Computed values

Q: What does rev-vdW-DF2 give for CHCC adsorbed on Al-terminated NiAl(100)?
A: The shortest C–Al bond length between adsorbate and surface is 2.02 angstrom, the longest carbon-carbon bond length in the adsorbate is 1.37 angstrom and the length of the C–H bond in the adsorbed state is 1.09 angstrom.